DFT results

Q: What does r²SCAN+rVV10 give for a neutral Ca vacancy in CaNi5 (space group P6/mmm) (36-atom cell)?
A: The density of states within about 0.4 eV of the Fermi level is 1.045 states/eV per atom, the spin polarisation near the Fermi level is -68.92 %, the net spin moment of the cell is 17.34 μB and the largest spin moment on one atom is 0.768 μB.

Q: What does HSE06 hybrid DFT give for a Ge_Ca^0 center in tetragonal CaGeN (space group P4/nmm) (24 atoms per supercell)?
A: The density of states within about 0.4 eV of the Fermi level is 0.134 states/eV per atom.

Q: What does HSE06 hybrid DFT give for a N_i^0 center in tetragonal CoAl2 intermetallic (space group P4/mmm) (24 atoms per supercell)?
A: The density of states within about 0.4 eV of the Fermi level is 0.225 states/eV per atom.

Q: What does r2SCAN meta-GGA give for a Co_Ti^0 center in tetragonal TiCo4Al5 intermetallic (space group P4/mmm) (40 atoms per supercell) (remark: doubtful)?
A: The density of states within about 0.4 eV of the Fermi level is 0.372 states/eV per atom, the spin polarisation near the Fermi level is 1.54 %, the net spin moment of the cell is 3.764 μB and the largest spin moment on one atom is 1.796 μB.

Task: estimate the DFT (PBEsol) result for a N_i^0 center in tetragonal Mg14InSn intermetallic (space group P4/mmm) (32 atoms per supercell).
Answer: density of states within about 0.4 eV of the Fermi level 0.405 states/eV per atom

Q: What does vdW-DF3-opt1 give for monoclinic copper zinc germanide Cu6Zn5Ge (space group P2/m)?
A: The density of states within about 0.4 eV of the Fermi level is 0.266 states/eV per atom.

Q: What does DFT (PBEsol) give for triclinic La6As2SbBi3 (space group P-1)?
A: The density of states within about 0.4 eV of the Fermi level is 0.236 states/eV per atom.

Q: What does DFT (PBEsol) give for C15 NbCr2 (space group Fd-3m)?
A: The density of states within about 0.4 eV of the Fermi level is 1.132 states/eV per atom.

Task: estimate the DFT-LDA result for V10Ge7 (space group P-31m).
Answer: density of states within about 0.4 eV of the Fermi level 0.831 states/eV per atom

Q: What does HSE06 hybrid DFT give for a V_Hf^0 center in tetragonal HfRu2In intermetallic (space group P4/mmm) (32 atoms per supercell)?
A: The density of states within about 0.4 eV of the Fermi level is 0.473 states/eV per atom.

Task: estimate the DFT (PBEsol) result for a Ge_Al center in tetragonal Ti2VIr2CoAl2 (space group P-4m2) (1-in-8 replacement).
Answer: density of states within about 0.4 eV of the Fermi level 0.557 states/eV per atom, spin polarisation near the Fermi level -24.04 %, net spin moment of the cell 12.97 μB and largest spin moment on one atom 1.772 μB

Task: estimate the HSE06 hybrid DFT result for a Bi_Zr center in rhombohedral yttrium zirconium nitride Y5Zr3N8 (space group R-3m) (1-in-6 replacement).
Answer: density of states within about 0.4 eV of the Fermi level 0.158 states/eV per atom

Task: estimate the r²SCAN+SOC result for a P_N center (next to 3 Hf and 3 Nb) in hexagonal hafnium niobium nitride HfNbN2 (space group P-6m2) (1-in-24 replacement).
Answer: density of states within about 0.4 eV of the Fermi level 0.282 states/eV per atom

Q: What does HSE06 hybrid DFT give for a neutral Hf vacancy (site 3 of 3) in ScHf5N6 (space group C2/m) (36-atom cell)?
A: The density of states within about 0.4 eV of the Fermi level is 0.177 states/eV per atom.

Task: estimate the HSE06+D3(BJ) result for trigonal ZrSn3S5Te3 (space group P3m1).
Answer: density of states within about 0.4 eV of the Fermi level 0.135 states/eV per atom

Q: What does r2SCAN meta-GGA give for Rh substituting for Sc in rock-salt ScSe (space group Fm-3m) (1 in 16)?
A: The density of states within about 0.4 eV of the Fermi level is 0.572 states/eV per atom.